First-principles data

| Crystal | System | Method | Remark | Result |
|---|---|---|---|---|
| dissociation step *CHCH(CH)O → *CHCHO + *CH on the (100) facet of Rh | - | harmonic transition-state theory on rev-vdW-DF2 | this method missed its lab check on barriers | log10 of the forward rate coefficient in s⁻¹ at 200 °C 9.0; log10 of the forward rate coefficient in s⁻¹ at 300 °C 9.8; log10 of the forward rate coefficient in s⁻¹ at 400 °C 10.4; log₁₀(k_−1/s⁻¹), reverse step, per site with θ = 1 for each reacting adsorbate, T = 300 °C -5.0 |
| reaction IrCp(CO)2* + H* → Ir(CO)2* + CpH* on Ir(111) | - | harmonic transition-state theory on rev-vdW-DF2 | this method missed its lab check on barriers; an adsorbate's ring lies on the surface, and has nearly left its metal; the saddle is only one stage's, and another may be higher; a lower path, on which other bonds change too, may exist; DFT didn't follow the whole path | log10 of the forward reaction rate per site in s⁻¹ at unit coverages and 200 °C 1.0; log10 of the forward reaction rate per site in s⁻¹ at unit coverages and 300 °C 3.2; log10 of the forward reaction rate per site in s⁻¹ at unit coverages and 400 °C 4.8 |
| reaction N2H4* → 2 NH2* on Ru(10-15) precovered with 1.2 dmpd per nm² | 1.69 nm² cell, dmpd: 2,4-dimethylpentadienyl | harmonic transition-state theory on rev-vdW-DF2 | this method missed its lab check on clean surfaces' barriers | log10 of the forward rate coefficient in s⁻¹ at 200 °C 10.3; log10 of the forward rate coefficient in s⁻¹ at 300 °C 10.9; log10 of the forward rate coefficient in s⁻¹ at 400 °C 11.3; log₁₀(k_−1/s⁻¹), reverse step, per site with θ = 1 for each reacting adsorbate, T = 300 °C -11.6 |
| H elimination from Mo(N(CH3)2)4* to Mo(CH3NCH2)(N(CH3)2)3* + H* on the CH3-covered (5.7 per nm²) (110) face of molybdenum | 1.75 nm² of surface per periodic cell | harmonic transition-state theory on optB88-vdW//rev-vdW-DF2 | the same calculation in rev-vdW-DF2 missed its lab check on clean surfaces' barriers; may be too fast, as any rise to the separated fragments isn't counted | log10 of the forward rate coefficient in s⁻¹ at 200 °C 9.5; log10 of the forward rate coefficient in s⁻¹ at 300 °C 10.0; log10 of the forward rate coefficient in s⁻¹ at 400 °C 10.4 |